## Sn2Si4C5Ge (Pm), +2.4% uniaxial strain along [100], other dimensions held
vdW-DF-cx results
density of states within about 0.4 eV of the Fermi level: 0.101 states/eV per atom

## Cr2MnSb3 (P-3m1), +1% biaxial strain in the (0001) plane
r²SCAN results
density of states within about 0.4 eV of the Fermi level: 0.444 states/eV per atom
spin polarisation near the Fermi level: 26.55 %
largest spin moment on one atom: 3.514 μB

## WTiNb2O8 (Pm), -0.5% uniaxial strain along [001]
GGA-PBEsol results
density of states within about 0.4 eV of the Fermi level: 0.474 states/eV per atom
energy relative to the unstrained cell: 0.149 meV/atom
uniaxial stress, positive in tension: -0.724 GPa

## PdTeSe (P21/c), -0.8% uniaxial strain along [001]
LDA results
density of states within about 0.4 eV of the Fermi level: 0.553 states/eV per atom

## Ta5NbC2N4 (Cm), +3% uniaxial strain along [001]
GGA-PBE results
density of states within about 0.4 eV of the Fermi level: 0.239 states/eV per atom
energy relative to the unstrained cell: 12.59 meV/atom
uniaxial stress, positive in tension: 11.47 GPa

## Al3Ga3N4As2 (Amm2), at 5 GPa
GGA-PBE results
density of states within about 0.4 eV of the Fermi level: 0.212 states/eV per atom

## Hf4S5SeTe2 (P3m1)
r2SCAN+rVV10 results
density of states within about 0.4 eV of the Fermi level: 0.314 states/eV per atom

## Cr4GeS8 (F-43m), on the lattice of V4GeS8
GGA-PBE results
remark: doubtful
density of states within about 0.4 eV of the Fermi level: 0.306 states/eV per atom
spin polarisation near the Fermi level: 40.68 %

## Ba2YCu3O8 (P4/mmm), +1.5% biaxial strain in the (100) plane
AM05 results
density of states within about 0.4 eV of the Fermi level: 0.586 states/eV per atom

## alpha-Ti3AlC2, +3% uniaxial strain along [0001], other dimensions held
WC results
density of states within about 0.4 eV of the Fermi level: 0.346 states/eV per atom
energy relative to the unstrained cell: 10.37 meV/atom
uniaxial stress, positive in tension: 8.514 GPa

## La7Pt3 (P6_3mc)
GGA-PBE results
density of states within about 0.4 eV of the Fermi level: 1.193 states/eV per atom

## Fe3C (Pnma)
LDA results
density of states within about 0.4 eV of the Fermi level: 0.836 states/eV per atom
spin polarisation near the Fermi level: -15.26 %
largest spin moment on one atom: 1.966 μB

## La5Pb3 (P6_3/mcm), +1.2% biaxial strain in the (0001) plane
GGA-PBE results
density of states within about 0.4 eV of the Fermi level: 1.144 states/eV per atom
energy relative to the unstrained cell: 3.156 meV/atom
mean in-plane stress, positive in tension: 1.070 GPa

## TaWSSe3 (Pm), +1.5% uniaxial strain along [100]
PBE+D3(BJ) results
density of states within about 0.4 eV of the Fermi level: 0.346 states/eV per atom
energy relative to the unstrained cell: 1.943 meV/atom
uniaxial stress, positive in tension: 2.353 GPa

## Ag4Ga4SSe7 (P3m1), at 2 GPa
GGA-PBEsol results
density of states within about 0.4 eV of the Fermi level: 0.516 states/eV per atom

## SnReSe4 (P-3m1)
RPBE results
density of states within about 0.4 eV of the Fermi level: 0.486 states/eV per atom

## Ta2Nb2V3N7 (C2/m), -1.2% biaxial strain in the (001) plane
GGA-PBEsol results
density of states within about 0.4 eV of the Fermi level: 0.538 states/eV per atom
energy relative to the unstrained cell: 3.647 meV/atom
mean in-plane stress, positive in tension: -5.085 GPa

## CaMn2P2 (P-3m1), no spin
GGA-PBE results
density of states within about 0.4 eV of the Fermi level: 1.113 states/eV per atom

## HfTaC2 (C2/m), P4/mmm order
LDA results
density of states within about 0.4 eV of the Fermi level: 0.272 states/eV per atom

## Sn3Si3C2Ge4 (Pmm2), +2% biaxial strain in the (100) plane
GGA-PBE results
density of states within about 0.4 eV of the Fermi level: 0.180 states/eV per atom

## Zr3VS8 (P2/m)
LDA (VWN) results
density of states within about 0.4 eV of the Fermi level: 0.334 states/eV per atom
spin polarisation near the Fermi level: 61.45 %
largest spin moment on one atom: 0.948 μB

## Ti3Mo3C4Si2 (P3m1), on the lattice of Ti3Ta3C4Si2
GGA-PBEsol results
density of states within about 0.4 eV of the Fermi level: 0.525 states/eV per atom

## Ti2CN (Pmm2)
TPSS results
density of states within about 0.4 eV of the Fermi level: 0.306 states/eV per atom

## Hf2Ti2AlN3 (P-3m1), +1.5% biaxial strain in the (0001) plane, other dimensions held
PW91 results
density of states within about 0.4 eV of the Fermi level: 0.315 states/eV per atom

## Ru2CoNiSi8 (Cm), -3% uniaxial strain along [001]
GGA-PBEsol results
density of states within about 0.4 eV of the Fermi level: 0.305 states/eV per atom
energy relative to the unstrained cell: 7.251 meV/atom
uniaxial stress, positive in tension: -5.599 GPa

## SiMo4Ge7 (Pm)
GGA-PBE results
density of states within about 0.4 eV of the Fermi level: 0.149 states/eV per atom

## Sb4SeS (Pc), on the lattice of Bi4SeS
r²SCAN results
density of states within about 0.4 eV of the Fermi level: 0.466 states/eV per atom

## TiTaC2 (P2/m)
TPSS results
density of states within about 0.4 eV of the Fermi level: 0.289 states/eV per atom

## Pd6Ge2Si (P-62m), P-62m order with 42% unlike pairs
GGA-PBEsol results
density of states within about 0.4 eV of the Fermi level: 0.232 states/eV per atom

## MnTe2 (Pa-3)
GGA-PBEsol results
remark: doubtful
density of states within about 0.4 eV of the Fermi level: 0.856 states/eV per atom

## TaSSe (P-3m1), P-3m1 order with 25% unlike pairs
PBE+D3(BJ) results
remark: doubtful
density of states within about 0.4 eV of the Fermi level: 0.639 states/eV per atom

## Zr2WMoS8 (P3m1)
PBE+D3(BJ) results
remark: doubtful
density of states within about 0.4 eV of the Fermi level: 0.157 states/eV per atom